Simulation summary

formula; symmetry; case; theory; remark; result
S adsorbed on clean NiAl(110), coverage 17.3 nm⁻²; -; 0.92 nm² surface cell; r²SCAN+rVV10; "a rebuilt layer, which a real surface needn't reach; r2SCAN+rVV10's magnetism here may be an artefact; this method missed its lab check on level shifts"; "work function Φ 5.59 eV; work function change relative to the unmodified surface 0.72 eV"
Ga2O3 in the amorphous phase; -; "Ga atom (bonded to 5 O; 3.44 Å from the defect) at interstitial H (charge -1; as H on metal; nearest metals Ga at 1.5 Å, Ga at 2.9 Å, Ga at 2.9 Å, Ga at 3.0 Å and Ga at 3.0 Å)"; r²SCAN; "not checked against measurements; a learned potential made the glass; usually not the lowest form at this charge; includes a lasting rearrangement of the glass; without the cell's charged background, about 0.2 eV higher per unit of positive charge; with the core hole its sign may differ"; "initial-state Ga 1s core-level binding energy shift relative to the Ga average in the defect-free film 0.32 eV; change in the atom's initial-state Ga 1s binding energy on introducing the defect 0.23 eV"
perovskite SrTiO3/CaZrO3 (111) superlattice; -; 1 and 1 cation planes in turn, stress-free, space group Pc, pseudocubic axes a ≤ b ≤ c, single domain at 0 K and fixed strain; r²SCAN+rVV10 with PBEsol's Born charges and ε∞; "this method missed its lab check; the cell is polar, so this may be a frozen ferroelectric's response; omits the quantum motion that keeps real SrTiO3 non-polar"; "minimum eigenvalue of the total (electronic + ionic) dielectric tensor 53.2; intermediate principal static dielectric constant 59.5; max. principal static k-value 62.6"
interstitial H at the Σ5 (310)[001] symmetric tilt grain boundary in CsCl-type RuAl; -; one solute atom per 0.84 nm²; PBEsol; not checked against measurements; effect of solute on work of separation, per solute atom, Rice-Wang (positive = cohesion-enhancing, negative = embrittling), ground-state solute site on either fracture surface -0.65 eV
carbon adatom layer on (010)-oriented ScSi with Sc/Si surface termination (axes chosen so that c < a < b); -; surface cell area 1.16 nm²; RPBE//rev-vdW-DF2; "not checked against measurements; lies above a mixture of thinner and denser layers in rev-vdW-DF2"; "E_f per adsorbate at 3.4 nm⁻² (average, referenced to CH4(g) and H2(g)) 2.50 eV; E_f per adsorbate at 5.2 nm⁻² (average, referenced to CH4(g) and H2(g)) 2.51 eV"
zinc-blende GaP; F-43m; vacancy of Ga, charge -3; r²SCAN; such values missed their lab check, which had only other elements; "initial-state E_B(defective) − E_B(pristine) for P 2p, averaged over 4 atoms 2.1 Å from the defect center -1.64 eV; initial-state E_B(defective) − E_B(pristine) for Ga 2p, averaged over 6 atoms 3.7 Å from the defect center -0.98 eV; initial-state E_B(defective) − E_B(pristine) for Ga 2p, averaged over 6 atoms 3.8 Å from the defect center -0.99 eV"
adsorbed H2O on the hydroxylated (001) surface of monoclinic HfO2, with 7.6 bridging OH groups per nm²; -; molecular adsorption, coverage 0.95 nm⁻²; r²SCAN+rVV10; -; "shortest O_ads–Hf_surf bond distance 2.34 Å; shortest H···O hydrogen-bond distance in O-H···O, adsorbate as donor 2.16 Å; largest adsorption-induced change in O-H bond length 0.016 Å"
amorphous In-Ga-Zn oxide (In:Ga:Zn = 4:2:3); -; "O atom (bonded to 2 In and 1 Ga; 3.09 Å from the defect) at an O vacancy holding one H (charge -1; as H on metal; the missing O was bonded to 2 In and 1 Ga; nearest metals In at 1.9 Å, In at 2.1 Å, Ga at 2.9 Å, In at 3.1 Å and Ga at 3.2 Å)"; LAK on r²SCAN geometries; "such values missed their lab check; a learned potential made the glass; it may ionize in a larger cell; metals trap two of the electrons, and in HSE06 such forms are almost never as stable as charge +1; includes a lasting rearrangement of the glass"; ¹⁷O quadrupole coupling C_Q (eQV_zz/h) 4.88 MHz
isolated neutral Cr–Re atom pair; -; lowest-energy state found, zero impact parameter, as a function of c.m. collision energy; scalar-relativistic LDA; "not checked against measurements; lacks spin-orbit coupling, which matters here"; "turning-point distance for a collision energy of 1 eV 1.508 Å; turning-point distance for a collision energy of 3 eV 1.466 Å; turning-point distance for a collision energy of 10 eV 1.370 Å; turning-point distance for a collision energy of 30 eV 1.231 Å; turning-point distance for a collision energy of 100 eV 1.033 Å"
reaction of WOCl4 with N2H4 to form WO(NH2NH)Cl3 and HCl in the gas phase; -; -; transition-state theory with Eckart tunneling on r²SCAN-D4//ωB97X-D3(BJ); "the same calculation in ωB97M-V missed its lab check on rates; overstated, as the saddle lies below the reactants"; "common logarithm of the high-pressure limiting rate coefficient in cm³ molecule⁻¹ s⁻¹ at 100 °C -12.8; common logarithm of the high-pressure limiting rate coefficient in cm³ molecule⁻¹ s⁻¹ at 200 °C -13.2; common logarithm of the high-pressure limiting rate coefficient in cm³ molecule⁻¹ s⁻¹ at 300 °C -13.4; common logarithm of the high-pressure limiting rate coefficient in cm³ molecule⁻¹ s⁻¹ at 400 °C -13.5"
tungsten disilicide; No. 139; Ti replacing W, Δμ_i ≤ 0 and vacancy E_f ≥ 0 as the only bounds on the rich limits, no limits from other compounds; r²SCAN; "not checked against measurements; may not be converged with the cell's size"; "dissolution energy of Ti from bulk Ti (W-rich) -0.31 eV; dissolution energy of Ti from bulk Ti (Si-rich) -1.24 eV"
Ag in place of one Si atom in the top plane of the Si-terminated tetragonal MoSi2(112) surface; -; -; RPBE on rescaled rev-vdW-DF2 geometries; the same calculation in rev-vdW-DF2 missed its lab check on pure metals; "substitution energy of Ag for Si relative to bulk Ag and bulk Si 0.54 eV; E_seg (vs. equivalent site 4.4 Å deep, negative when this site is preferred) -2.52 eV"
F interstitial in a Ti3AlC(001)/monoclinic HfO2(001)/Ti3AlC(001) stack; -; separation of 2.0 Å from the electrode's top atomic plane facing interface 1, areal concentration 7.5×10¹³ cm⁻²; LAK; "one site in one model; only its sign was checked against measurements"; ΔΦ_e, positive for increasing effective work function 0.03 eV
reaction 1/2 [NiCl2]2(g) + 3 SiH3N(CH3)2(g) → NiSi2(s) + 3 CH3NCH2(g) + SiCl2(g) + 6 H2(g); -; -; ωB97M-V with measured sublimation enthalpies and rev-vdW-DF2's formation energy of the solid; this method missed its lab check; reaction enthalpy at 298 K 2.21 eV
amorphous SiO2 with 4.1 OH per nm²; -; "reaction O-H* + Hf(NMe2)4 → O-Hf(NMe2)3* + HNMe2 (Hf(NMe2)4 = tetrakis(dimethylamido)hafnium) at a full inhibitor layer of (3-aminopropyl)triethoxysilane (bound by APTES + H* → SiC7H18NO2* + C2H6O; 1.4 per nm²), less one molecule per cell,, 1.45 nm² cell"; HSE06-D3(BJ)//r²SCAN+rVV10; "not checked against measurements; from a constrained structure, not a true saddle; one patch of a glass that a learned potential made; the slab has a lower form"; apparent activation energy relative to the separated reactants -1.16 eV
B- and P-doped silica glass with B:P:Si = 3:2:14 (simulated as Si28B6P4O75); -; reaction P-O + H2O → P-OH + H-O of one molecule with one P-O bond, local environment of one typical 1.57 Å bond: 4 O around the attacked P, 1 P and 1 Si around the departing O, with a 127° bond angle at the latter; r²SCAN+rVV10; "barely checked against measurements; the glass is a bond-switching model; other bonds change too; probably about 0.2 eV too low, to judge by coupled cluster on molecules; the highest of 3 saddles; the H passes by way of another atom; a higher saddle may lie on the way"; transition state energy E_TS (referenced to the free gas and pristine glass) 1.21 eV
diamond cubic Si; Fd-3m; vacancy of Si next to interstitial F, charge 0, spin 1/2, about Cs symmetry, nucleus: Si with 3 Si at 2.35 to 2.48 Å, 3.84 Å from the atom with the most spin, mean of 2 alike; r²SCAN on HSE06 geometries; the isotropic part lacks core polarization; "²⁹Si a_iso -35.6 MHz; silicon-29 dipolar hyperfine coupling constant (A∥ − A_iso)/2 -1.53 MHz"
diamond-cubic germanium; -; Ru interstitial defect, lowest-energy state along the hop path; HSE06; the same calculation in r2SCAN missed its lab check; relaxation volume of the defect with charge 0 7.7 Å3
wurtzite Ga0.75Sc0.25N with In on 4.17% of the cation sites; -; stress-free, one quasi-random Ga34Sc12In2N48 cell, single domain; LDA; the same calculation in r2SCAN+rVV10 missed its lab check; "piezoelectric coefficient d33 9.8 pm/V; piezoelectric coefficient d31 -4.0 pm/V; piezoelectric coefficient d15 -3.9 pm/V; effective piezoelectric coefficient d33,f of a clamped film along c 5.98 pm/V"
the gas-phase dissociative electron attachment e⁻ + ZnEtCl → ZnCl⁻ + C2H5; -; -; r²SCAN-D4//ωB97X-D3(BJ); not checked against measurements; thermochemical onset at 0 K 0.68 eV
copper; No. 225; brittle cleavage along a (111) sheet of Ga solutes occupying Cu lattice sites, gallium sheet concentration 4.52/nm², equivalent to 1 in every 4 primitive planar cells, neutral supercell, split at an interlayer distance of 2.06 Å; r²SCAN; -; unrelaxed cleavage energy at full separation 2.773 J m-2
a-Si3N4 with 4.3 NH2/nm² and 4.3 NH/nm²; -; "reaction [C2H3O2]* + HfCpCl3 → Cl* + [C2H3O2]Hf(C5H5)Cl2 (HfCpCl3 = trichloro(cyclopentadienyl)hafnium) at a full inhibitor layer of acetic acid (bound by AcOH + NH2* → C2H3O2* + NH3; 4.3 per nm²), 1.16 nm² supercell"; rev-vdW-DF2//r²SCAN+rVV10; "not checked against measurements; from a constrained structure, not a true saddle; its edge-sharing tetrahedra may be unusually reactive; one patch of a glass that a learned potential made; the slab has a lower form; the true top may be higher"; "apparent activation energy relative to the separated reactants 0.47 eV; activation barrier relative to the adsorbed state 1.19 eV"
cyclo-C(CH2CH3)CH2CH2CH2CH2CH adsorption structure on Mo(110); -; -; detailed balance with unit sticking on rev-vdW-DF2; this method missed its lab check on binding energies; "lg(k_des/s⁻¹) at T = 200 °C 0.8; lg(k_des/s⁻¹) at T = 300 °C 3.9; lg(k_des/s⁻¹) at T = 400 °C 6.0"
Y-doped wurtzite Al0.75Sc0.25N with Y on 16.7% of cation sites; -; zero stress, single Al28Sc12Y8N48 SQS, homogeneous polarization switching via the nonpolar h-BN-like phase; HSE06 on r²SCAN+rVV10 geometries; not checked against measurements; polarization switching barrier 112.8 meV per formula unit